First-principles data

1. amorphous InGaZnO4, O atom (bonded to 1 In, 1 Ga and 2 Zn; to 1 In, 1 Ga and 1 Zn without the defect; 3.06 Å from the defect) at interstitial H (charge -1; as a hydroxyl; nearest metals Zn at 2.4 Å, Ga at 2.5 Å, Ga at 2.7 Å, Zn at 2.9 Å and Zn at 2.9 Å): LAK on r2SCAN geometries (remark: such values missed their lab check; a learned potential made the glass; it may ionize in a larger cell; metals trap two of the electrons, and in HSE06 such forms are almost never as stable as charge +1) ¹⁷O NMR quadrupolar coupling parameter C_Q -3.19 MHz